Crystal	Space group	System	Method	Result	expt.
SrAl<sub>2</sub>Si<sub>2</sub>	-	slab cut parallel to the (11-20) plane, about 8 Å thick (on the ordered crystal's own axes), with Y for the outermost Sr	PBEsol	E<sub>vac</sub> − E<sub>F</sub> 3.9 eV	-
rock-salt HfC	Fm-3m	(110) surface, 6.5 Å film	PET-OMat-S (machine-learned potential)	surface energy σ 3.3 J m-2	HfC (phase not stated): mean surface energy = 1.825 J/m² (1773 K, multiphase equilibrium)